Computed values

amorphous InGaZnO4 with 6.9 OH/nm², band of the Ga-O stretch of OH bonded to Ga (the lower in wavenumber of 2 such; one mode per cell) at the reacting site after the step O-H* + O-AlMe2* → (O)2AlMe* + CH4 (earlier: AlMe3 monomer binds at O-H and loses Me as CH4), 1.2 nm² per periodic cell by r2SCAN+rVV10 (remark: one small patch, and a learned potential made the glass; noisy force constants; the product may have lower forms) → Cartesian force constant between the bond's two atoms (along the bond) 16.8 eV/Å²